DFT results

- clean Cu(100) surface, surface Cu atom (bonded to 8 Cu, and to F of the adsorbate; 0.1 Å above the adsorbate-free surface's top heavy atom; one of 4 alike) beside reacted F2 (split into 2 × F (on Cu)), adsorbed at a surface density of 0.99 × 10¹⁴ per cm²: r2SCAN ΔSCF on r2SCAN+rVV10 geometries (remark: its lab check passed, but had no case like this; other products may be lower) BE(Cu 2p3/2) relative to the Fermi edge with single-line experimental calibration 932.16 eV, Cu 2p3/2 binding energy shift relative to the substrate peak -0.64 eV, initial-state contribution to the Cu 2p3/2 core-level shift relative to the substrate peak -0.75 eV, core-hole screening contribution to the Cu 2p3/2 BE shift relative to the substrate signal 0.11 eV